Calculated properties

defect complex of an oxygen vacancy and an added hydrogen atom near the a-HfO2/a-InGa3Zn2O8 heterointerface, 0.1 Å deep in a-HfO2, measured from interface 2 by r2SCAN (remark: one site in one model; shallow levels aren't counted; the passivant doesn't stay bonded at the defect; a nearby site is lower; a lower state of another sort isn't counted) -> stable defect charge from VBM to CBM of amorphous InGa3Zn2O8 3 e
W_Ga with added H near the a-Al2O3/a-InGa3Zn2O8 interface, 0.6 Å deep in a-InGa3Zn2O8, measured from interface 1 by HSE06 (remark: one site in one model; shallow levels aren't counted; the passivant doesn't stay bonded at the defect; includes a wider rearrangement of the stack) -> stable defect charge from VBM to CBM of amorphous InGa3Zn2O8 4 e